Q: What does DFT (r2SCAN) give for Ti3NbPd (space group C2/m)?
A: The principal component of the electric field gradient at the niobium site is 5.73 ×10²¹ V/m², the niobium electric field gradient (EFG) asymmetry parameter is 0.45, the size of the Nb NMR quadrupolar coupling C_Q is 44.3 MHz, the Nb NQR frequency ν_NQR (highest line) is 7.26 MHz, the principal component of the electric field gradient at the palladium site is -6.44 ×10²¹ V/m² and the palladium electric field gradient (EFG) asymmetry parameter is 0.95.

Task: estimate the r2SCAN + spin-orbit coupling result for Rb2ZnGe (space group Cmcm).
Answer: SOC-induced valence-band spin splitting 0.00 meV, spin-splitting parameter α of the valence band 0.00 eV Å, CB spin splitting 0.00 meV and CB spin-splitting coefficient α 0.00 eV Å

Q: What does r2SCAN + spin-orbit coupling give for RhGeS (space group P2_1)?
A: The SOC-induced valence-band spin splitting is 70 meV, the CB spin splitting is 0.00 meV and the CB spin-splitting coefficient α is 0.12 eV Å.

Q: What does DFT (r2SCAN) give for Y3IrSn2 (space group Pnma)?
A: The Fermi-level DOS including spin-orbit effects is 0.45 per eV per atom.